Computed values

formula, case, theory, result
clean (0001) surface of ruthenium, "band of the symmetric C-H stretch of CH3 bonded to C (one mode per cell) at the reacting site before the step Et* + H* → C2H6 (earlier: C2H6 dissociates at a bond to H), 1.0 nm² cell", DFT-PBEsol, mean length of the bonds involved in the stretch 1.104 Å
Ag2 cluster on Co(0001), lowest flat-lying form, RPBE, shortest Ag-Ag bond length in the cluster 2.94 Å; shortest interatomic distance to Co in the surface 2.67 Å; overall charge state of the cluster from Bader charge analysis -0.05 e; net Hirshfeld spin moment of the cluster 0.0 Bohr magnetons; adhesion energy relative to the free cluster frozen in its supported geometry (positive = bound) 2.59 eV